{"formula": "TiNbAl6", "sg": "Cmme", "case": "at 8 GPa", "xc": "DFT (PBEsol)", "V/N [A^3/atom]": 14.7}
{"formula": "anti-ThCr2Si2-type Dy2BiO2", "case": "at 5 GPa", "xc": "hybrid DFT (HSE06)", "max. atomic spin moment ms [Bohr magnetons]": 4.925}
{"formula": "V3IrN", "sg": "Pm-3m", "xc": "RPA@r²SCAN", "remark": "doubtful: it includes the strain energy of another functional's geometry", "enthalpy of formation [eV/atom]": -0.74}
{"formula": "ZrTi2GeO8", "sg": "Cm, monoclinic", "case": "at 10 GPa", "xc": "HSEsol", "computed lowest direct band-gap energy E_dir [eV]": 4.582}
{"formula": "magnesium lanthanum cobalt antimonide MgLaCo2Sb2", "sg": "P-3m1, trigonal", "xc": "DFT (PBEsol)", "V/N [A^3/atom]": 19.4}
{"formula": "strontium hafnium lead oxide Sr2HfPbO6", "sg": "R3, rhombohedral", "xc": "DFT (r2SCAN)", "remark": "doubtful", "electron effective mass [mₑ]": 0.48}
{"formula": "FeTl5Cd intermetallic", "sg": "Ama2, orthorhombic", "xc": "DFT (r2SCAN)", "computed band gap [eV]": 0.00}
{"formula": "Mo3W3Sn2 intermetallic", "sg": "R-3, rhombohedral", "xc": "DFT (PBEsol)", "computed band gap [eV]": 0.00}